First-principles data

NaBaTa2O6 [P4/mmm, no. 123] by DFT (PBEsol) => density of states within about 0.2 eV of the Fermi level 0.166 states/eV per atom, shear modulus (Hill average) 109.6 GPa, Young's modulus (Hill average) 278.1 GPa, elastic constant C11 341.3 GPa, elastic constant C12 172.1 GPa, elastic constant C13 88.48 GPa